DFT results

Formula & Space group & Functional & Debye temperature Θ$_{D}$ from the average sound velocity [K] \\
\hline
Ag2ScSn & P4/mmm & PBEsol & 261.0 \\
Ti3NbC2N2 & Cmmm & PBEsol & 900.6 \\
GaV$_{2}$ & I4/mmm, #139 & PBEsol & 504.8 \\
CoRuSc$_{2}$ & P4/mmm, #123 & PBEsol & 412.6 \\
CuMoZrHf & F$\bar{4}$3m, #216 & PBEsol & 309.8 \\
gallium arsenate & I$\bar{4}$, #82 & PBEsol & 261.0 \\
Zn$_{2}$CdMgS$_{4}$ & I$\bar{4}$2m, #121 & PBEsol & 302.4 \\
VPd2Cu & P4/mmm & PBEsol & 391.8 \\
PbAg2S2 & P-3m1 & r2SCAN & 204.9 \\
Sr6Pb2SO & Fm-3m & LDA & 253.2 \\
InV$_{2}$ & I4/mmm, #139 & PBEsol & 454.1 \\
RuRhAl2 & P4/mmm & BEEF-vdW & 524.7 \\